Simulation summary

Q: What does PBEsol give for YCr2Si2 [No. 139] ((001) biaxial strain, ε = +2%)?
A: The density of states N(E) averaged over approximately E_F ± 0.2 eV is 0.480 states/eV per atom, the maximum local spin moment is 2.006 μ_B, the strain energy per atom is 8.460 meV/atom and the average in-plane stress (tensile positive) is 4.223 GPa.

Task: estimate the PBEsol result for MnPtPdAl [No. 216] (at 4 GPa).
Answer: unit cell dimension a 6.070 Å, theoretical density 11.39 g/cm^3, ⟨d_NN⟩ 2.629 Å and mean bond length between the Al site and its 8 nearest neighbours 2.629 Å

Q: What does r²SCAN give for ordered Ta0.5Nb0.5Rh3 [No. 123] ((001) biaxial strain, ε_∥ = -4.5%, ε_⊥ = 0)?
A: The ⟨d_NN⟩ is 2.611 Å, the min. Rh–1NN distance is 2.611 Å and the longest Rh–neighbour distance in the first coordination sphere is 2.676 Å.

Q: What does PBEsol0 give for ordered PbSe0.8Te0.2 [No. 160]?
A: The theoretical minimum direct band gap is 2.305 eV.

Task: estimate the MACE-MPA-0 (machine-learned potential) result for La2IrO5 [No. 87] ((100) biaxial strain, ε = +1.6%).
Answer: cell volume per atom 15.5 Å3/atom

Q: What does LDA (VWN) give for NiGa2S4 [No. 12] ((001) biaxial strain, ε = -4.5%)?
A: The density of states N(E) averaged over approximately E_F ± 0.4 eV is 0.395 states/eV per atom and the maximum local spin moment is 0.458 μ_B.

Q: What does LDA give for Zn2Gd [Fd-3m] (+2% uniaxial strain along [110])?
A: The density of states N(E) averaged over approximately E_F ± 0.2 eV is 0.686 states/eV per atom and the maximum local spin moment is 6.896 μ_B.

Q: What does PBEsol give for perovskite MgGeO3?
A: The heat of formation is -2.18 eV/atom.
As measured, MgGeO3 (phase not stated) has a formation enthalpy of -1208.3 kJ/mol (298 K).